DFT results

Calculations on O-site S in beta-Ga2O3 (ground-state configuration in each charge state) with r2SCAN (remark: not checked against measurements) yield a P_min (q = +2, E_F at VBM), lowest principal value of the elastic dipole tensor P_ij (P > 0 for expansion) of 2.9 eV, an elastic dipole tensor, middle principal component, q = +2, E_F at VBM, positive if the defect expands the lattice of 15.9 eV and a largest elastic dipole eigenvalue at charge +2, Fermi energy at the valence-band maximum (positive if the lattice expands) of 20.3 eV.
Calculations on InGaZnO4 (R3m) with Ge on 25% of the In sites (3.1×10²¹ cm⁻³) (crystal with Ga and Zn in separate layers, periodic array of neutral dopants, at the undoped r2SCAN lattice, site symmetry 3m) with r2SCAN (remark: not checked against measurements) yield a mean Ge nearest-neighbour bond length of 1.984 Å, a smallest first-neighbour distance around germanium of 1.980 Å, a longest Ge nearest-neighbor bond length of 1.989 Å, a displacement of the Ge atom from its ideal lattice site of 0.00 Å and a mean nearest-neighbour distance at the substitution site in the pristine host of 2.188 Å.
With r2SCAN on r2SCAN+rVV10 geometries, we obtain for the reaction B-C + H2O → B-OH + H-C of one molecule with one B-C bond in amorphous SiBCN with 8 at.% H (Si28B24N54C8H10 model) (one typical scissile bond (1.55 Å), attack at B bearing 2 N and 1 C, leaving-group C attached to 2 B and 2 Si at 99°, 111° and 118° to the scissile bond) (remark: barely checked against measurements; the glass is a bond-switching model; this glass's gap and easiest reactions may be those of defects; probably about 0.2 eV too low, to judge by coupled cluster on molecules) a ΔE‡ (relative to the separated gas molecule and glass) of 1.61 eV and a barrier to reaction from the molecule's energetically most favourable state beside the bond of 2.05 eV.
Calculations on surface-bound C2H5 on the (111) facet of rhodium (in-plane cell area 1.01 nm²) with rev-vdW-DF2 yield an average formation energy per adsorbed species at 7.0 per square nanometre, relative to CH4 and H2 in the gas phase of 1.20 eV, an average formation energy per adsorbed species at 7.9 per square nanometre, relative to CH4 and H2 in the gas phase of 1.39 eV and an average formation energy per adsorbed species at 8.9 per square nanometre, relative to CH4 and H2 in the gas phase of 1.63 eV.
Calculations on the wet chemical oxidation of the Si-Si bond of Si(OH)3-SiH3 (Si cluster model) with aqueous H2O2 (stepwise oxidation mechanism, 6 additional explicit waters, etchant concentration 1 mol/L) with PBE0-D3(BJ)/SMD//B3LYP-D4 (remark: this method missed its lab check; the change with temperature is unreliable) yield a log10 of the reaction rate per bond in 1/s from the Eyring equation at 80 °C with 1 M etchant of -0.8.
Calculations on a Zn atom (neighbours O at 1.92, 1.96, 1.99 and 2.20 Å; H at 1.69 Å; nearest metal Zn at 2.73 Å; 1.69 Å from the defect) at interstitial H (charge -1; as H on metal; nearest metals Zn at 1.7 Å, In at 1.9 Å, In at 2.6 Å, Zn at 2.7 Å and In at 3.0 Å) in a-In–Ga–Zn–O with cation ratio In:Ga:Zn = 2:1:1 with LAK on r2SCAN geometries (remark: such values missed their lab check; a learned potential made the glass; usually not the lowest form at this charge) yield a C_Q(⁶⁷Zn) of 17.5 MHz and an asymmetry η_Q of the quadrupole coupling tensor of 0.20.
With ωB97X-D3(BJ), we obtain for the gas-phase ligand exchange WF6 + BCl3 → WClF5 + BCl2F a ΔS_rxn at 298 K and 1 bar of 23.2 J/(mol K) and a ZPE contribution to the enthalpy of reaction of 1.1 kJ/mol.
With r2SCAN, we obtain for SiO2 [P3_121] (low-quartz structure, tension ∥ [10-11], all other σ_ij = 0) (remark: the indices depend on the axes' setting, which may be turned 180° about c from the usual one) a d(Si–O) of the most stretched bond at tensile strain ε = 25% of 1.766 Å, a d(Si–O) of the most stretched bond at tensile strain ε = 27.5% of 1.806 Å, a d(Si–O) of the most stretched bond at tensile strain ε = 30% of 1.848 Å, a d(Si–O) of the most stretched bond at tensile strain ε = 32.5% of 1.920 Å, a d(Si–O) of the most stretched bond at tensile strain ε = 35% of 1.991 Å and a d(Si–O) of the most stretched bond at tensile strain ε = 37.5% of 2.086 Å.
Calculations on an O vacancy (charge +1; the missing O was bonded to 2 Ga and 1 Zn; nearest metals Ga at 1.6 Å, Zn at 2.6 Å, Ga at 2.7 Å, Ga at 3.1 Å and Zn at 3.2 Å) in a-GaZnO (Ga:Zn = 1:1) with HSE06 (remark: not checked against measurements; a learned potential made the glass) yield an excess energy over the mean of the next higher and next lower charge states (positive means never the ground state) of 1.24 eV.
Calculations on the band of the Ge-Cl stretch of Cl bonded to Ge (one mode per cell) at the reacting site before the step Cl* + H* → HCl(g) (with one atom from each of two neighbouring top atoms that aren't dimerised (GeH-Cl and GeH-H); each site atom also has an outer H) on H/Si(001)-(2×1) (fully covered apart from the reacting sites) (in-plane cell area of 2.4 nm²) with PBEsol (remark: not checked against measurements; rough, from few k-points) yield an in-plane IR intensity per cell (x + y) of 12 km/mol.
Calculations on substitutional S in Cu [Fm-3m] with PBEsol (remark: this method missed its lab check) yield a change in defect formation energy at -1.5% volumetric strain under hydrostatic deformation of 50 meV, a change in defect formation energy at +1.5% volumetric strain under hydrostatic deformation of -50 meV, an E_f(ε) − E_f(0) for biaxial strain ε = -2% in the (111) plane of 55 meV, an E_f(ε) − E_f(0) for biaxial strain ε = +2% in the (111) plane of -106 meV, a formation energy relative to the unstrained crystal at -1% strain under [100] uniaxial stress of 3 meV and a formation energy relative to the unstrained crystal at +1% strain under [100] uniaxial stress of -8 meV.
Calculations on a random atom in a-In–Ga–Zn–O with cation ratio In:Ga:Zn = 1:3:2 (defects: none) with r2SCAN ΔSCF (remark: not checked against measurements; a learned potential made the glass) yield an E_b(In 3d, highest of 12 sites) − E_b(In 3d, defect-free film mean) of 0.14 eV, a 1σ spread of the In 3d core-level binding-energy shift over 12 sites of 0.23 eV, an In 3d XPS binding-energy shift from the element's average in the defect-free film (mean over the 6 sites 5-fold coordinated by O) of -0.13 eV, an In 3d XPS binding-energy shift from the element's average in the defect-free film (mean over the 5 sites 6-fold coordinated by O) of -0.29 eV, a mean shift in O 1s core-electron binding energy (ΔCEBE) across 48 sites, measured from the oxygen average in the defect-free film of 0.00 eV and an O 1s BE shift vs. the defect-free film's O mean (lowest of 48 sites) of -0.83 eV.
Calculations on In on As's site in alpha-As2Te3 [C2/m] (on the 4i site with 6 Te neighbours at a mean 2.87 Å) with r2SCAN+rVV10 yield a Q_Bader(In), q = 0 of 0.89 e.
Calculations on the H-loss channel forming SiH3CHSiH3⁻ in DEA to gaseous CH2(SiH3)2 (parent molecule: 1,3-disilapropane) with CCSD(T)//ωB97X-D3(BJ) (remark: not checked against measurements) yield a thermodynamic threshold (T = 0 K) of 2.35 eV.
With HSE06 on r2SCAN+rVV10 geometries, we obtain for GaN:Zn,Ta (33.3 and 16.7 cat%, respectively), layered hexagonal structure with the layers fixed flat (fully relaxed, single Ga24Zn16Ta8N48 SQS) (remark: this method missed its lab check) a calculated E_gap (counting any defect levels) of 2.70 eV.
With optB88-vdW//rev-vdW-DF2, we obtain for the reaction cyclo[C(CH3)(O)CHCHCHCHCH]* → PhMe* + O* on Mo(110) (remark: the same calculation in rev-vdW-DF2 missed its lab check) a forward barrier E_a,fwd, referenced to the adsorbed reactant of 0.11 eV.
Calculations on Ni [Fm-3m] (in tension along [110], other stresses relaxed) with PBEsol yield a length of the most stretched Ni–Ni bond at 8.5% tensile strain of 2.658 Å, a length of the most stretched Ni–Ni bond at 10% tensile strain of 2.695 Å and a length of the most stretched Ni–Ni bond at 12.5% tensile strain of 2.757 Å.
Calculations on a surface Mg atom (bonded to 6 O; 1.1 Å below the surface's top heavy atom; one of 12 alike) of hydroxylated MgO(111) surface with 13.1 bridging OH groups per nm² with HSE06 ΔSCF on r2SCAN+rVV10 geometries (remark: its calibration, in a metal, may not carry over) yield a binding energy E_b of the magnesium 2p3/2 level with respect to the vacuum level on a scale anchored to one measured peak of 51.70 eV.
Calculations on a slab model of the tetragonal HfO2 (101) surface (P42/nmc, free-standing, 5 cation layers) (planes indexed using lattice constants 3.6, 3.6, 5.2 Å, after adsorption of 1 NH3 on each face of the 45 Å² cell) with r2SCAN+rVV10 (remark: not checked against measurements) yield an energy of the parent bulk crystal relative to the bulk monoclinic (P21/c) phase of 127.8 meV per cation.
With r2SCAN+rVV10, we obtain for a stack of MoS2, WS2 and WS2 (bottom to top) in AbA BcB CaC stacking (sites lettered from the bottom, anions in capitals, strained to a common lattice) (remark: not checked against measurements) a VBM at Γ relative to the vacuum level above of -5.465 eV, a layer-projected weight of the valence band maximum (VBM) on layer 1 from the bottom of 11 %, a layer-projected weight of the valence band maximum (VBM) on layer 2 from the bottom of 58 %, a layer-projected weight of the valence band maximum (VBM) on layer 3 from the bottom of 31 %, an E_CBM(K) − E_vac (top side) of -4.467 eV and a share of the CBM partial charge density in layer 1 from the bottom of 100 %.
With r2SCAN, we obtain for SnO2 (P42/mnm) doped on the Sn site at an atomic ratio Mo/(Mo + Sn) = 3.12% (8.6×10²⁰ cm⁻³) (periodic neutral impurities, r2SCAN lattice of the undoped host, spin-orbit coupling neglected) (remark: not checked against measurements; dopant states pin the Fermi level, so the carrier count is an estimate) a calculated mean energy of the majority-spin Mo d level in the gap (above the valence band edge) of 1.27 eV, a calculated bottom of the majority-spin Mo d level in the gap (above the valence band edge) of 1.26 eV, a calculated top of the majority-spin Mo d level in the gap (above the valence band edge) of 1.27 eV, a filling of the majority-spin Mo d level in the gap of 100 % and a share on Mo of the majority-spin Mo d level in the gap of 76 %.
Calculations on the rupture of the Si–N bond of Si(OH)3-N(SiH3)2 (a molecular model of silicon nitride) by the OH⁻ anion together with the N(CH3)4⁺ cation in water (3 additional explicit water molecules, 1 M preassociated etchant, associative pathway) with ωB97M-V/SMD//B3LYP-D4 (remark: this method missed its lab check; the change with temperature is unreliable; ωB97M-V's Si-N barriers are far below those from measured etch rates) yield a Gibbs free energy barrier at 80 °C (largest rise from the reactants or any preceding minimum) of 63.1 kJ/mol and a log10 of the pseudo-first-order Eyring rate constant per bond in s⁻¹ at 80 °C and 1 mol/L preassociated etchant of 3.5.
Calculations on the [1-11]-oriented step edge on the (110) face of WSi2 (C11b structure, unreconstructed, one layer high, from the vicinal (3 2 -1) surface with terraces 9.8 Å wide, third lowest-energy edge termination in PBEsol at midway chemical potentials, whose least coordinated atom is W with 5 neighbours, with 1 fewer Si atom per period than the crystal and its terraces would have) with RPBE on rescaled PBEsol geometries (remark: the same calculation in r2SCAN+rVV10 missed its lab check) yield a step energy per repeat unit at the midpoint of the pure-element chemical potential limits of 1634 meV, a formation energy per unit length of step edge (chemical potentials centered between the pure-element bounds) of 358.0 meV/Å, a tungsten-rich step-edge formation energy per repeat (μ_W at its pure-element value) of 1403 meV and a silicon-rich step-edge formation energy per repeat (μ_Si at its pure-element value) of 1865 meV.
With PBEsol on HSE06 geometries, we obtain for a H interstitial next to a N-on-O antisite in Si2N2O [Cmc2_1] (charge -1, spin 1/2, about Cs symmetry, nucleus: H with 1 N at 1.03 Å, part of the defect, 2.42 Å from the atom with the most spin) (remark: this charge is never the stable one) an isotropic hyperfine constant a of the ¹H nucleus of 132 MHz, a T(¹H) (A∥ = A_iso + 2T) of 1.61 MHz and a Voronoi spin population of the atom of 0.088 electrons.